r2SCAN meta-GGA predicts that inverse spinel Fe2NiO4 (Imma) has a magnetic moment per atom of 0.29 Bohr magnetons per atom. As measured, Fe2NiO4 (spinel, Fd-3m) has a saturation moment per atom of 0.329 μB (low temperature).
r2SCAN+rVV10 predicts that RuPtF6 (R-3) has a ρ of 6.71 g/cm3, a formation energy with respect to competing phases of 91 meV per atom and a cohesive energy of the solid of 3.86 eV/atom.
r2SCAN meta-GGA predicts that Cd4KAs3 (R-3m) has a shear modulus of 21 GPa and a Young modulus of 54 GPa.
r2SCAN+rVV10 gives Bi10Mg9 (R3m) a magnetic moment per atom of 0.00 Bohr magnetons per atom.